HSE06 run on wurtzite gallium nitride (space group P6_3mc, No. 186), Ga-site Rh, charge 0, spin 1, about C3v symmetry, nucleus: Rh with 4 N at 1.99 to 2.07 Å, part of the defect and with the most spin (remark: transition-metal guests' couplings missed their lab check; the orbital term is left out, and may be large) finished: isotropic ¹⁰³Rh hyperfine coupling a = 42.6 MHz, anisotropic ¹⁰³Rh hyperfine constant b (A∥ = a + 2b) = 16.6 MHz
r2SCAN on HSE06 geometries run on β-silicon nitride (space group P6_3/m, No. 176), Si-site Rh, charge 0, spin 1/2, about Cs symmetry, nucleus: Rh with 4 N at 1.84 to 2.00 Å, part of the defect and with the most spin (remark: transition-metal guests' couplings missed their lab check; the orbital term is left out, and may be large) finished: isotropic ¹⁰³Rh hyperfine coupling a = 33.7 MHz, anisotropic ¹⁰³Rh hyperfine constant b (A∥ = a + 2b) = 14.4 MHz